According to r²SCAN, Ni2Pd9Zn intermetallic [P4/mmm] has a minimum Ni–Pd interatomic distance of 2.70 Å, a first-neighbor distance r(Pd–Pd) of 2.70 Å and a minimum Pd–Zn interatomic distance of 2.72 Å. At the r²SCAN level, Y3CoGe7 [Amm2] shows an ε_2^inter(0.5 eV) of 81, an ε_2^inter(0.75 eV) of 50, an ε_2^inter(1 eV) of 39, an ε_2^inter(1.25 eV) of 34, an ε_2^inter(1.5 eV) of 30 and an ε_2^inter(2 eV) of 26.